{"formula": "orthorhombic Hf₆Zr₂CN₇", "sg": "Pmmm", "case": "neutral hafnium monovacancy (site 1 of 4), 32-atom supercell, referenced to the pure elements", "xc": "TM", "remark": "doubtful: it includes the strain energy of another functional's geometry", "formation energy E_f [eV]": 3.00}
{"formula": "monoclinic La₄Sb₃O₄", "sg": "C2", "case": "neutral lanthanum monovacancy (site 2 of 3), 33-atom supercell, referenced to the pure elements", "xc": "DFT (PBEsol)", "formation energy E_f [eV]": 6.22}
{"formula": "MgSc2Zn", "sg": "P4mm", "case": "(110) surface, 11.1 Å film", "xc": "DFT (PBEsol)", "surface energy [J/m^2]": 1.14}
{"formula": "CdHgSe2", "sg": "Cm", "xc": "DFT (r2SCAN)", "ΔE_f [eV atom⁻¹]": -0.49}
{"formula": "tetragonal TiNbMnRu", "sg": "P4mm", "xc": "hybrid DFT (HSE06)", "calculated E_g [eV]": 0.00}
{"formula": "antifluorite Li₆CoO₄", "case": "substitutional manganese on the lithium site (site 2 of 2), with 4.17% manganese", "xc": "hybrid DFT (HSE06)", "calculated largest energy gap near the Fermi level [eV]": 1.625, "calculated energy of the lowest unoccupied state relative to the highest occupied state [eV]": 1.376, "net spin magnetic moment per cell [μB]": 16}
{"formula": "TlMo2O2Cl7", "sg": "P-1", "case": "neutral Tl-on-Mo antisite (5-fold site), 24-atom cell, from the pure elements", "xc": "TM", "remark": "doubtful: it includes the strain energy of another functional's geometry", "formation energy E_f [eV]": 4.85}
{"formula": "triclinic Ca₃IrSn₃", "sg": "P1̄", "case": "neutral interstitial nitrogen atom, simulation box of 28 atoms", "xc": "DFT (PBEsol)", "DOS near E_F (about ±0.4 eV) [states/eV per atom]": 0.453}